Nb5S2 (I4/mmm, No. 139) was studied in rev-vdW-DF2, where its magnetic moment per atom equals 0.00 μB per atom.
SrMnGe (P4/nmm, No. 129) was studied in DFT (r2SCAN), where its magnetic moment per atom equals 0.00 μB per atom.
Within DFT (r2SCAN), VAlB (Cmcm, No. 63) (remark: the magnetic order is undecided) is found to have a magnetic moment per atom of 0.07 μB per atom.
Within r2SCAN+rVV10, Ca4BiO(BO3)3 (Cm) is found to have a magnetic moment per atom of 0.00 μB per atom.